Calculated properties

Formula	Symmetry	System	Method	Remark	Result
ferroelectric orthorhombic zirconium oxide	-	C substitutional on O (CO), at the 4a Wyckoff position with 3 Zr + 1 O neighbours, average distance 2.23 Å	r²SCAN	-	number of singly occupied orbitals in the +4 charge state 0.0; number of singly occupied orbitals in the +3 charge state 1; number of singly occupied orbitals in the +2 charge state 0.0; number of singly occupied orbitals in the +1 charge state 1; number of singly occupied orbitals in the -1 charge state 1; number of singly occupied orbitals in the -2 charge state 0.0
3C-carborundum	F-43m	P at an interstitial site (P<sub>i</sub>)	r²SCAN	the spin is unsure; a lower state may be missing; the guest may have taken a host atom's site	number of singly occupied orbitals in the +5 charge state 0.0; number of singly occupied orbitals in the +3 charge state 0.0
hafnium zirconate	P2<sub>1</sub>	N substitutional on O (NO), ordered alloy, Wyckoff position 2a, neighbors: 2 Zr + 1 Hf + 1 O, mean distance 2.21 Å	r²SCAN	-	number of singly occupied orbitals in the +5 charge state 0.0; number of singly occupied orbitals in the +4 charge state 1; number of singly occupied orbitals in the +3 charge state 0.0; number of singly occupied orbitals in the +2 charge state 1; number of singly occupied orbitals in the +1 charge state 0.0; number of singly occupied orbitals in the 0 charge state 1
cadmoselite (cadmium(II) selenide)	-	Sb substitutional on Cd (SbCd)	r²SCAN+rVV10	-	number of singly occupied orbitals in the +2 charge state 1; number of singly occupied orbitals in the +1 charge state 0.0; μ_Sb in the PAW sphere at defect charge state q = +2 0.09 μB